GeS2 [P42/nmc] by rev-vdW-DF2 -> energy per atom referenced to the I-42d structure 24.30 meV/atom